Computed values

reaction MoO(PhEt)* → MoO* + PhEt* on Mo(321), PhEt: ethylbenzene
functional: harmonic transition-state theory on optB88-vdW//rev-vdW-DF2
remark: the same calculation in rev-vdW-DF2 missed its lab check on barriers
log10 kf(200 °C) in s⁻¹: 5.5
log10 kf(300 °C) in s⁻¹: 6.8
log10 kf(400 °C) in s⁻¹: 7.7
log10 kb (s⁻¹ per site, unit coverages) at 300 °C: 7.2

(CH3)2NNH2* → N(CH3)2* + NH2* on Ru(0001)
functional: harmonic transition-state theory on rev-vdW-DF2
remark: this method missed its lab check on barriers
log10 kf(200 °C) in s⁻¹: 10.3
log10 kf(300 °C) in s⁻¹: 10.8
log10 kf(400 °C) in s⁻¹: 11.2
log10 kb (s⁻¹ per site, unit coverages) at 300 °C: -3.1
log10 of the reaction probability per incident gas molecule at 300 °C: 0.0

the reaction CCHCHCHC* + O* → CCHCHCC* + OH* on Rh(211)
functional: harmonic transition-state theory on RPBE//rev-vdW-DF2
common logarithm of the rate constant of the forward reaction in s⁻¹ per site, at 200 °C and unit coverages: -5.1
common logarithm of the rate constant of the forward reaction in s⁻¹ per site, at 300 °C and unit coverages: -2.0
common logarithm of the rate constant of the forward reaction in s⁻¹ per site, at 400 °C and unit coverages: 0.3
log10 kb (s⁻¹ per site, unit coverages) at 300 °C: 0.7

hfac loss from BOC(CF3)(CHC(CF3)(O))* to give B* and hfac* on Cu(111), hfac: hexafluoroacetylacetonate
functional: harmonic transition-state theory on optB88-vdW//rev-vdW-DF2
remark: the same calculation in rev-vdW-DF2 missed its lab check on barriers
log10 kf(200 °C) in s⁻¹: -7.5
log10 kf(300 °C) in s⁻¹: -4.0
log10 kf(400 °C) in s⁻¹: -1.5
log10 kb (s⁻¹ per site, unit coverages) at 300 °C: 10.5